- Si: silicon with 1 In and 2 Si added, in charge state +2, structure 2b7039: PBEsol E − E_initial -1.42 eV
- HfO2: monoclinic HfO2 with 1 Cu, 1 F and 1 H added, and 1 O removed, in charge state +1, structure 091560: PBEsol E − E_initial -1.80 eV
- SiC: 4H-SiC with 2 Al and 3 C added, and 2 Si removed, in charge state −1, structure 5e2050: PBEsol E − E_initial 0.15 eV
- GaN: GaN with 1 F, 1 Mg and 2 H added, and 1 Ga and 1 N removed, in charge state +1, structure 65cd3a: r²SCAN E − E_initial -0.04 eV
- CdTe: CdTe with 1 In and 1 P added, and 1 Cd and 2 Te removed, in charge state −2, structure 54edfa: PBEsol E − E_initial -0.14 eV